compound; system; theory; remark; thermochemical threshold energy at 0 K [eV]
gas-phase dissociative electron attachment e⁻ + AlH2(nPr) → AlH(nPr)⁻ + H; -; B2GP-PLYP-D3(BJ)//ωB97X-D3(BJ); not checked against measurements; 2.61
gas-phase dissociative electron attachment e⁻ + SiMe2(NEt2) → SiMe(NEt2) + CH3⁻; -; PBE0-D3(BJ)//ωB97X-D3(BJ); not checked against measurements; 2.24
dissociative ionization of gaseous BF(NH2)2 to BF(NH2)⁺ + NH2 + 2e⁻ by electron impact; -; ωB97M-V//ωB97X-D3(BJ); not checked against measurements; 12.68
the gas-phase dissociative electron attachment e⁻ + AlH2(OEt) → AlH(OEt) + H⁻; -; B2GP-PLYP-D3(BJ)//ωB97X-D3(BJ); not checked against measurements; 3.00
gas-phase dissociative attachment (e + RhH(PF3)4 → PF3⁻ + RhH(PF3)3); -; PBE0-D3(BJ)//ωB97X-D3(BJ); not checked against measurements; 1.62
gas-phase negative ion formation via e⁻ + AlCl2(PH3) → AlCl(PH3) + Cl⁻; -; CCSD(T)//ωB97X-D3(BJ); not checked against measurements; -0.12
the gas-phase dissociative electron attachment e⁻ + IrOF3 → IrOF2⁻ + F; -; ωB97M-V//ωB97X-D3(BJ); not checked against measurements; -0.14
the gas-phase dissociative ionization e⁻ + MoF2Cl2 → MoF2Cl⁺ + Cl + 2 e⁻; -; ωB97M-V//ωB97X-D3(BJ); not checked against measurements; 12.55
gas-phase dissociative electron attachment e⁻ + GaMe2(CH2tBu) → GaMe(CH2tBu) + CH3⁻; -; ωB97M-V//ωB97X-D3(BJ); not checked against measurements; 3.17
EI fragmentation TaO(OH)3 + e⁻ → [OH]⁺ + TaO(OH)2 + 2e⁻ (gas phase); -; B2GP-PLYP-D3(BJ)//ωB97X-D3(BJ); not checked against measurements; 18.46
gas-phase dissociative electron attachment e⁻ + HNsBu2 → CH3CH2CHNHCH(CH3)CH2CH3 + CH3⁻; parent molecule: di-sec-butylamine; B2GP-PLYP-D3(BJ)//ωB97X-D3(BJ); not checked against measurements; 3.35
gas-phase dissociative ionization e⁻ + SiF2(NMe2) → SiF(NMe2)⁺ + F + 2 e⁻; -; PBE0-D3(BJ)//ωB97X-D3(BJ); not checked against measurements; 13.23